Relaxed structures from a DFT study of WC (P-6m2); WC-type structure, in shear on (10-11) along [-12-10]

They can include metastable forms, forms that only their symmetry keeps from distorting, and reference structures, such as a clean host or a free molecule. Many lattices were held, and may come from another functional.

The crystal (1 C and 1 W atoms), relaxed in r2SCAN with its shear strain held at 1.4% and its other strains free:
2
Lattice="-1.4264 -1.6762 1.8846 2.9116 0 0 0.0226 2.1186 1.8846" pbc="T T T"
W 0.002 0 0
C 1.475 0.501 1.571

The crystal (1 C and 1 W atoms), relaxed in r2SCAN with its shear strain held at 3.5% and its other strains free:
2
Lattice="-1.3823 -1.678 1.8861 2.9102 0 0 0.0573 2.1175 1.8861" pbc="T T T"
C 1.504 0.499 1.573
W -1.321 0.44 3.771

The crystal (1 C and 1 W atoms), relaxed in r2SCAN with its shear strain held at 7% and its other strains free:
2
Lattice="-1.3082 -1.6835 1.8905 2.9075 0 0 0.1147 2.1134 1.8905" pbc="T T T"
C 1.552 0.496 1.581
W -1.186 0.43 3.776

The crystal (1 C and 1 W atoms), relaxed in r2SCAN with its shear strain held at 10.5% and its other strains free:
2
Lattice="-1.2351 -1.6908 1.8983 2.9038 0 0 0.174 2.1077 1.8983" pbc="T T T"
C 1.603 0.492 1.593
W -1.053 0.415 3.785

The crystal (1 C and 1 W atoms), relaxed in r2SCAN with its shear strain held at 14% and its other strains free:
2
Lattice="-1.1661 -1.6997 1.9079 2.9021 0 0 0.2372 2.0992 1.9079" pbc="T T T"
C 1.658 0.488 1.611
W -0.923 0.395 3.795

The crystal (1 C and 1 W atoms), relaxed in r2SCAN with its shear strain held at 17.5% and its other strains free:
2
Lattice="-1.1036 -1.707 1.9202 2.904 0 0 0.3062 2.0893 1.9202" pbc="T T T"
C 1.721 0.485 1.635
W 2.107 0.373 3.806

The crystal (1 C and 1 W atoms), relaxed in r2SCAN with its shear strain held at 21% and its other strains free:
2
Lattice="-1.0551 -1.7097 1.9361 2.9128 0 0 0.3887 2.079 1.9361" pbc="T T T"
C 1.798 0.487 1.666
W 2.233 0.352 3.82

The crystal (1 C and 1 W atoms), relaxed in r2SCAN with its shear strain held at 24.5% and its other strains free:
2
Lattice="-1.0342 -1.7014 1.957 2.9338 0 0 0.4983 2.0682 1.957" pbc="T T T"
C 1.896 0.494 1.706
W 2.362 0.34 3.839

The crystal (1 C and 1 W atoms), relaxed in r2SCAN with its shear strain held at 22.75% and its other strains free:
2
Lattice="-1.0433 -1.7049 1.9466 2.9226 0 0 0.4422 2.0748 1.9466" pbc="T T T"
C 1.846 0.491 1.686
W 2.297 0.348 3.829

The crystal (1 C and 1 W atoms), relaxed in r2SCAN with its shear strain held at 19.71% and its other strains free:
2
Lattice="-1.0724 -1.7079 1.9304 2.909 0 0 0.3578 2.0839 1.9304" pbc="T T T"
C 1.769 0.487 1.654
W 2.186 0.362 3.815

The crystal (1 C and 1 W atoms), relaxed in PBEsol with its shear strain held at 1.4% and its other strains free:
2
Lattice="-1.42 -1.6677 1.8779 2.8992 0 0 0.022 2.1142 1.8779" pbc="T T T"
W 0.002 0 0
C 1.468 0.501 1.565

The crystal (1 C and 1 W atoms), relaxed in PBEsol with its shear strain held at 3.5% and its other strains free:
2
Lattice="-1.3754 -1.6695 1.8792 2.8977 0 0 0.0559 2.1132 1.8792" pbc="T T T"
C 1.496 0.5 1.567
W -1.314 0.444 3.757

The crystal (1 C and 1 W atoms), relaxed in PBEsol with its shear strain held at 7% and its other strains free:
2
Lattice="-1.3006 -1.6752 1.8834 2.8946 0 0 0.112 2.1096 1.8834" pbc="T T T"
C 1.543 0.496 1.574
W -1.179 0.434 3.762

The crystal (1 C and 1 W atoms), relaxed in PBEsol with its shear strain held at 10.5% and its other strains free:
2
Lattice="-1.2251 -1.6841 1.8905 2.8899 0 0 0.1684 2.1035 1.8905" pbc="T T T"
C 1.591 0.491 1.587
W -1.045 0.419 3.77

The crystal (1 C and 1 W atoms), relaxed in PBEsol with its shear strain held at 14% and its other strains free:
2
Lattice="-1.1542 -1.6947 1.8997 2.887 0 0 0.2294 2.0942 1.8997" pbc="T T T"
C 1.644 0.485 1.603
W -0.914 0.397 3.779

The crystal (1 C and 1 W atoms), relaxed in PBEsol with its shear strain held at 17.5% and its other strains free:
2
Lattice="-1.0883 -1.7043 1.9112 2.8867 0 0 0.295 2.0843 1.9112" pbc="T T T"
C 1.703 0.48 1.625
W -0.787 0.374 3.79

The crystal (1 C and 1 W atoms), relaxed in PBEsol with its shear strain held at 24.5% and its other strains free:
2
Lattice="-1.0077 -1.7052 1.9456 2.9105 0 0 0.4758 2.0613 1.9456" pbc="T T T"
C 1.869 0.483 1.693
W 2.352 0.335 3.819

The crystal (1 C and 1 W atoms), relaxed in PBEsol with its shear strain held at 22.75% and its other strains free:
2
Lattice="-1.0195 -1.7074 1.9356 2.9007 0 0 0.4225 2.0681 1.9356" pbc="T T T"
C 1.82 0.481 1.673
W 2.289 0.344 3.811

The crystal (1 C and 1 W atoms), relaxed in PBEsol with its shear strain held at 21% and its other strains free:
2
Lattice="-1.0371 -1.7082 1.9266 2.8935 0 0 0.3748 2.0739 1.9266" pbc="T T T"
C 1.776 0.48 1.656
W 2.225 0.353 3.803

The crystal (1 C and 1 W atoms), relaxed in RPBE with its shear strain held at 1.4% and its other strains free:
2
Lattice="-1.4371 -1.6885 1.8988 2.9333 0 0 0.0228 2.1348 1.8988" pbc="T T T"
W 0.002 0 0
C 1.486 0.505 1.583

The crystal (1 C and 1 W atoms), relaxed in RPBE with its shear strain held at 3.5% and its other strains free:
2
Lattice="-1.3926 -1.6904 1.9002 2.9319 0 0 0.0578 2.1338 1.9002" pbc="T T T"
C 1.515 0.503 1.585
W -1.33 0.444 3.799

The crystal (1 C and 1 W atoms), relaxed in RPBE with its shear strain held at 7% and its other strains free:
2
Lattice="-1.3182 -1.6959 1.9047 2.9294 0 0 0.1158 2.1297 1.9047" pbc="T T T"
C 1.564 0.5 1.592
W -1.195 0.433 3.804

The crystal (1 C and 1 W atoms), relaxed in RPBE with its shear strain held at 10.5% and its other strains free:
2
Lattice="-1.2447 -1.7037 1.9125 2.9258 0 0 0.1755 2.124 1.9125" pbc="T T T"
C 1.615 0.496 1.605
W -1.06 0.419 3.813

The crystal (1 C and 1 W atoms), relaxed in RPBE with its shear strain held at 14% and its other strains free:
2
Lattice="-1.1749 -1.7132 1.9222 2.924 0 0 0.2388 2.1151 1.9222" pbc="T T T"
C 1.67 0.491 1.623
W -0.929 0.397 3.823

The crystal (1 C and 1 W atoms), relaxed in RPBE with its shear strain held at 17.5% and its other strains free:
2
Lattice="-1.112 -1.7208 1.9346 2.9261 0 0 0.3085 2.1055 1.9346" pbc="T T T"
C 1.734 0.488 1.647
W 2.123 0.376 3.834

The crystal (1 C and 1 W atoms), relaxed in RPBE with its shear strain held at 21% and its other strains free:
2
Lattice="-1.0658 -1.7223 1.9512 2.9364 0 0 0.394 2.0953 1.9512" pbc="T T T"
C 1.813 0.49 1.68
W 2.251 0.356 3.848

The crystal (1 C and 1 W atoms), relaxed in RPBE with its shear strain held at 24.5% and its other strains free:
2
Lattice="-1.0511 -1.7109 1.9734 2.9616 0 0 0.5099 2.0825 1.9734" pbc="T T T"
C 1.918 0.498 1.722
W 2.381 0.345 3.869

The crystal (1 C and 1 W atoms), relaxed in RPBE with its shear strain held at 22.75% and its other strains free:
2
Lattice="-1.055 -1.7175 1.9619 2.9473 0 0 0.4487 2.0898 1.9619" pbc="T T T"
C 1.863 0.494 1.701
W 2.315 0.351 3.858

The crystal (1 C and 1 W atoms), relaxed in RPBE with its shear strain held at 21.88% and its other strains free:
2
Lattice="-1.0593 -1.7195 1.9566 2.9415 0 0 0.4204 2.0932 1.9566" pbc="T T T"
C 1.838 0.493 1.69
W 2.283 0.354 3.853

The crystal (1 C and 1 W atoms), relaxed in RPBE with its shear strain held at 19.47% and its other strains free:
2
Lattice="-1.0848 -1.7214 1.944 2.9312 0 0 0.3554 2.1003 1.944" pbc="T T T"
C 1.777 0.49 1.665
W 2.195 0.366 3.843
